Simulation summary

SnS2, sheet, +4% uniaxial strain along a shortest lattice vector, other dimensions held by PBE => CBM depth below vacuum 5.50 eV
TaMoN2 (space group P4/mmm, No. 123), in the unit cell of TaNbN2 by PBEsol => computed bandgap 0.00 eV